Computed values

## Os2Al2Si [P4/mmm]
r²SCAN results
ρ: 11.46 g/cm3
E_coh per atom: 6.15 eV atom⁻¹
electronic density of states at the Fermi level N(E_F): 0.304 per eV per atom

## InAl3Sb4 [Pmn21]
r²SCAN+rVV10 results
ρ: 4.66 g/cm3
ΔE vs. competing phases: 8 meV/atom
E_coh per atom: 3.35 eV atom⁻¹